Task: estimate the GGA-PBE result for ordered ZnS0.75Se0.25 (space group P3m1).
Answer: directional harmonic mean hole mass ⟨1/m_h*⟩⁻¹ 0.396 m_0

Task: estimate the GGA-PBEsol result for GaAl6P7 (space group R3m) (+3% uniaxial strain along [1-100], other dimensions held).
Answer: ΔE vs. the undeformed cell 8.673 meV per atom and applied uniaxial stress (σ > 0 for tension) 4.513 GPa